Calculated properties

Compound & Space group & Method & Absorption cross section per unit volume of a small sphere in water from 400 to 700 nm [μm²/μm³] & Absorption cross section per unit volume of a small sphere in water from 700 to 1350 nm [μm²/μm³] \\
\hline
FePt2 & P-62m & DFT-r2SCAN & 11 & 4.2 \\
PdBaSb$_3$ & Cmcm, #63 & r2SCAN+rVV10 & 17 & 4.4 \\